Computed values

SnSi5C6 [P3m1] (-3% biaxial strain in the (0001) plane) was studied in GFN1-xTB (tight binding), where its electron band mass equals 0.96 m₀. Pb4SSe3 [#47] was studied in SCAN (remark: doubtful), where its electron band mass equals 0.16 m₀. InGaMgO4 [#160] (uniaxial [0001] strain of -0.5%) was studied in DFT (PBEsol), where its electron band mass equals 0.24 m₀. BaSrHfZrO6 [#10] (at 8 GPa) was studied in DFT (PBE), where its electron band mass equals 0.51 m₀. Within rev-vdW-DF2, MgIn2H8 [P-3m1] is found to have an electron band mass of 0.59 m₀. sodium orthoantimonate (Na3SbO4) [#218] (biaxial ε∥ = -2%, (111) plane) was studied in DFT (PBEsol), where its electron band mass equals 0.40 m₀. InGaSeTe [#187] was studied in PBEsol+D3(BJ) (remark: doubtful), where its electron band mass equals 0.27 m₀. Within SCAN, octalithium stannate (Li8SnO6) [#148] is found to have an electron band mass of 0.62 m₀. Within r2SCAN meta-GGA, Ga4NP3 [#115] ([100]–[001] shear strain: +4.5%) is found to have an electron band mass of 0.14 m₀. Within DFT (PBEsol), MgTiTa2O8 [#3] (remark: doubtful) is found to have an electron band mass of 2.50 m₀. tellurium dibromide (TeBr2) [#136] (at 4 GPa) was studied in r2SCAN+D4, where its electron band mass equals 0.24 m₀. Within vdW-DF-C09, Y2Al5BN8 [#156] (at 3 GPa) is found to have an electron band mass of 0.36 m₀. Within PW91, BiAlO3 [#160] (under uniaxial strain of +1.5% in the [11-20] direction, other dimensions fixed) (remark: doubtful) is found to have an electron band mass of 0.33 m₀. Within PBEsol+D3(BJ), InGaAlP3 [#156] is found to have an electron band mass of 0.12 m₀. vacancy-ordered double perovskite Rb2SnCl6 [Fm-3m] was studied in WC, where its electron band mass equals 0.49 m₀. Within WC, LuYO3 [#156] (keeping the LaYO3 lattice) is found to have an electron band mass of 0.36 m₀.